formula & symmetry & method & result \\
\hline
tetragonal Ca$_{2}$CrNiO$_{6}$ & P4/mmm & DFT-PBEsol & near-Fermi-level density of states (DOS, window half-width ≈ 0.2 eV) 0.453 states/eV per atom; spin polarisation in the vicinity of the Fermi level 61.50 % \\
AuGaTe2 & P3m1 & DFT (LDA) & near-Fermi-level density of states (DOS, window half-width ≈ 0.2 eV) 0.341 states/eV per atom; avg. Fermi velocity v$_{F}$ 3.567 10⁵ m/s \\